Crystal	Space group	Case	Theory	Remark	Y–C bond-stretching force constant (2 nearest C neighbours) [eV/Å²]	Y–C bond-stretching force constant k (3rd–4th closest C atoms) [eV/Å²]
C	Fd-3m	Y on C's site, neutral, 1 unpaired electron	r²SCAN	rough, as a distortion around the defect is nearly unstable	25.1	24.4